DFT results

## ordered W0.5Mo0.5Te2 (P-6m2, No. 187)
hybrid DFT (HSE06) results
calculated smallest valence-to-conduction band gap at the same k-point: 1.353 eV

## Ga2Tl2SSe3 (P3m1, No. 156)
PBE+D3(BJ) results
remark: doubtful: the gap is so narrow that the bands may be crossed or inverted
calculated smallest valence-to-conduction band gap at the same k-point: 0.210 eV